Simulation summary

BaCaPd (space group P2$_{1}$/c); r²SCAN; ratio of the second-greatest to the greatest of the three principal plasma energies 0.98; share of sunlight that a flat surface absorbs 45 %; transmittance of daylight through a film 10 nm thick 47 %; plasmonic quality −ε1/ε2 at 633 nm 0.41; reflectance at 633 nm 53 %; contrast of the reflectance between polarisations at 633 nm 10 points
Zr$_{4}$Zn$_{2}$O (space group C2/m); r²SCAN; ratio of the second-greatest to the greatest of the three principal plasma energies 0.58; share of sunlight that a flat surface absorbs 46 %; transmittance of daylight through a film 200 nm thick 0.00 %; plasmonic quality −ε1/ε2 at 555 nm 0.00; reflectance at 555 nm 52 %; contrast of the reflectance between polarisations at 555 nm 4 points
Y2NiB10 (space group Pbam); r²SCAN; ratio of the second-greatest to the greatest of the three principal plasma energies 0.95; share of sunlight that a flat surface absorbs 54 %; transmittance of daylight through a film 10 nm thick 35 %; plasmonic quality −ε1/ε2 at 633 nm 0.00; reflectance at 633 nm 43 %; contrast of the reflectance between polarisations at 633 nm 11 points
Mg$_{2}$ZrN$_{2}$ (space group P$\bar{3}$m1); r²SCAN; ratio of the second-greatest to the greatest of the three principal plasma energies 1; share of sunlight that a flat surface absorbs 52 %; transmittance of daylight through a film 10 nm thick 68 %; plasmonic quality −ε1/ε2 at 633 nm 0.17; reflectance at 633 nm 52 %; contrast of the reflectance between polarisations at 633 nm 35 points
Nb2Co3Si (space group P63/mmc); r²SCAN; ratio of the second-greatest to the greatest of the three principal plasma energies 0.91; share of sunlight that a flat surface absorbs 37 %; transmittance of daylight through a film 200 nm thick 0.00 %; plasmonic quality −ε1/ε2 at 555 nm 0.00; reflectance at 555 nm 57 %; contrast of the reflectance between polarisations at 555 nm 0 points
NaCl-type scandium monobismuthide; r²SCAN; ratio of the second-greatest to the greatest of the three principal plasma energies 1; share of sunlight that a flat surface absorbs 53 %; transmittance of daylight through a film 10 nm thick 25 %; plasmonic quality −ε1/ε2 at 532 nm 0.00; reflectance at 532 nm 47 %; contrast of the reflectance between polarisations at 532 nm 0 points
Ni$_{3}$TeSe (space group P2$_{1}$/m); r2SCAN+rVV10; ratio of the second-greatest to the greatest of the three principal plasma energies 0.83; share of sunlight that a flat surface absorbs 42 %; transmittance of daylight through a film 10 nm thick 39 %; plasmonic quality −ε1/ε2 at 633 nm 0.54; reflectance at 633 nm 60 %; contrast of the reflectance between polarisations at 633 nm 9 points
La$_{3}$Co$_{2}$TlSn$_{6}$ (space group Cmmm); r2SCAN+rVV10; ratio of the second-greatest to the greatest of the three principal plasma energies 0.93; share of sunlight that a flat surface absorbs 45 %; transmittance of daylight through a film 10 nm thick 24 %; plasmonic quality −ε1/ε2 at 1064 nm 0.00; reflectance at 1064 nm 57 %; contrast of the reflectance between polarisations at 1064 nm 2 points
Mn$_{4}$Al$_{11}$ (space group P$\bar{1}$); r²SCAN; ratio of the second-greatest to the greatest of the three principal plasma energies 0.85; share of sunlight that a flat surface absorbs 47 %; transmittance of daylight through a film 10 nm thick 19 %; plasmonic quality −ε1/ε2 at 633 nm 0.00; reflectance at 633 nm 53 %; contrast of the reflectance between polarisations at 633 nm 3 points
La2Sb (space group I4/mmm); r2SCAN+rVV10; ratio of the second-greatest to the greatest of the three principal plasma energies 1; share of sunlight that a flat surface absorbs 51 %; transmittance of daylight through a film 10 nm thick 36 %; plasmonic quality −ε1/ε2 at 633 nm 0.00; reflectance at 633 nm 44 %; contrast of the reflectance between polarisations at 633 nm 1 points
Ta$_{8}$Tc (space group I4/mmm); r2SCAN+rVV10; ratio of the second-greatest to the greatest of the three principal plasma energies 0.70; share of sunlight that a flat surface absorbs 35 %; transmittance of daylight through a film 10 nm thick 25 %; plasmonic quality −ε1/ε2 at 1550 nm 2.11; reflectance at 1550 nm 92 %; contrast of the reflectance between polarisations at 1550 nm 3 points
HfVSi (space group P4/nmm); r²SCAN; ratio of the second-greatest to the greatest of the three principal plasma energies 1; share of sunlight that a flat surface absorbs 43 %; transmittance of daylight through a film 10 nm thick 21 %; plasmonic quality −ε1/ε2 at 633 nm 0.00; reflectance at 633 nm 56 %; contrast of the reflectance between polarisations at 633 nm 12 points
NiCuSb$_{2}$ (space group P$\bar{3}$m1); r²SCAN; ratio of the second-greatest to the greatest of the three principal plasma energies 1; share of sunlight that a flat surface absorbs 31 %; transmittance of daylight through a film 200 nm thick 0.00 %; plasmonic quality −ε1/ε2 at 555 nm 0.69; reflectance at 555 nm 66 %; contrast of the reflectance between polarisations at 555 nm 1 points
CrB-type LaGa (space group Cmcm); r²SCAN; ratio of the second-greatest to the greatest of the three principal plasma energies 0.83; share of sunlight that a flat surface absorbs 46 %; transmittance of daylight through a film 10 nm thick 20 %; plasmonic quality −ε1/ε2 at 633 nm 0.00; reflectance at 633 nm 53 %; contrast of the reflectance between polarisations at 633 nm 1 points
LiZn$_{3}$Ga (space group P2$_{1}$/m); r²SCAN; ratio of the second-greatest to the greatest of the three principal plasma energies 0.91; share of sunlight that a flat surface absorbs 27 %; transmittance of daylight through a film 200 nm thick 0.00 %; plasmonic quality −ε1/ε2 at 555 nm 0.47; reflectance at 555 nm 72 %; contrast of the reflectance between polarisations at 555 nm 12 points
NbIrGe (space group Pnma); r²SCAN; ratio of the second-greatest to the greatest of the three principal plasma energies 0.95; share of sunlight that a flat surface absorbs 44 %; transmittance of daylight through a film 10 nm thick 17 %; plasmonic quality −ε1/ε2 at 633 nm 0.00; reflectance at 633 nm 55 %; contrast of the reflectance between polarisations at 633 nm 8 points